Simulation summary

Calculations on polar orthorhombic (Pca21) Hf0.5Zr0.5O2 with Er on 6.25% of the cation sites and compensating vacancies on 1.56% of the O sites ((001) film, biaxial strain ε = +2%, one Hf15Zr15Er2O63 quasirandom cell, lowest-lying unconstrained +P to −P path found, 32 f.u.) with r2SCAN+rVV10 (remark: 4f levels left out) yield a transition-state volume per cation of 34.92 Å³ and a calculated energy gap (at the transition state) of 3.87 eV.

With r2SCAN+rVV10, we obtain for sphalerite-type GaN with Mg and W occupying 12.5% and 4.17% of the cation sublattice, respectively (stress-free, Ga40Mg6W2N48 SQS supercell, one configuration) a V/N_cation of 23.25 Å³.

With r2SCAN+rVV10, we obtain for polar orthorhombic (Pca21) HfO2 with Gd on 6.25% of the cation sites and compensating vacancies on 1.56% of the O sites ((001) film at +1% biaxial strain, one quasi-random Hf30Gd2O63 cell, uniform polarization reversal with oxygen crossing the cation planes, through Pbcm) (remark: 4f levels left out) a transition-state volume per cation of 33.17 Å³ and a calculated energy gap (at the transition state) of 3.77 eV.

Calculations on antipolar orthorhombic (Pbca) Hf0.5Zr0.5O2 with Al on 3.12% of the cation sites, Gd on 3.12% of the cation sites and compensating vacancies on 1.56% of the O sites (stress-free, one quasi-random Hf15Zr15AlGdO63 cell) with r2SCAN+rVV10 yield a V/N_cation of 33.34 Å³.

With r2SCAN+rVV10, we obtain for antipolar orthorhombic (Pbca) ZrO2 (clamped to the polar phase's (101) plane at -3% biaxial strain, in its own lowest orientation) a V/N_cation of 32.63 Å³ and a mean biaxial stress (tension positive) of -11.4 GPa.

Calculations on wurtzite-type Al0.75Sc0.25N containing Hf at 6.25% of cation sites and charge-balancing cation vacancies at 2.08% of cation sites (biaxially strained (-2%) (0001) film, single Al32Sc12Hf3N48 SQS, coherent polarization reversal through the layered hexagonal phase) with r2SCAN+rVV10 yield a transition-state volume per cation of 20.55 Å³, a c/a ratio at the transition state of 1.438 and a calculated energy gap (at the transition state) of 2.05 eV.

With r2SCAN+rVV10, we obtain for rock salt Zn0.67Mg0.33O with Se on 2.08% of the anion sites (stress-free, Zn32Mg16O47Se SQS supercell, one configuration) a V/N_cation of 19.38 Å³.

Calculations on polar orthorhombic (Pca21) Hf0.5Zr0.5O2 with Ca on 6.25% of the cation sites and compensating vacancies on 3.12% of the O sites ((001) film, biaxial strain ε = 0%, one Hf15Zr15Ca2O62 quasirandom cell, lowest-lying unconstrained +P to −P path found, 32 f.u.) with r2SCAN+rVV10 yield a transition-state volume per cation of 33.92 Å³ and a calculated energy gap (at the transition state) of 4.08 eV.

Calculations on Ba:HfO2 in the antipolar Pbca phase, 6.25 cation% Ba, with compensating V_O on 3.12% of O sites (on a (001) polar-phase template at -2% epitaxial strain, in its own energetically favored orientation, one Hf30Ba2O62 quasirandom configuration) with r2SCAN+rVV10 yield a V/N_cation of 33.52 Å³ and a mean biaxial stress (tension positive) of -0.1 GPa.

With r2SCAN+rVV10, we obtain for zinc blende AlN with Fe on 4.17% of the cation sites (stress-free, one quasi-random Al46Fe2N48 cell) a V/N_cation of 20.89 Å³ and a net spin magnetic moment of the simulation cell, parallel initial spins of 10 μB.

Calculations on NaCl-type Al0.67Sc0.33N with 2.08% Zn and 2.08% Hf substitution on the cation sublattice (stress-free, Al30Sc16HfZnN48 SQS supercell, one configuration) with r2SCAN+rVV10 yield a V/N_cation of 18.94 Å³.

With r2SCAN+rVV10, we obtain for polar orthorhombic (Pca21) HfO2 with Sc on 6.25% of the cation sites and compensating vacancies on 1.56% of the O sites ((001) layer under equibiaxial strain of -1%, one Hf30Sc2O63 special quasi-random cell, domain-wall-free polarization reversal through the tetragonal phase) a transition-state volume per cation of 32.65 Å³ and a calculated energy gap (at the transition state) of 4.54 eV.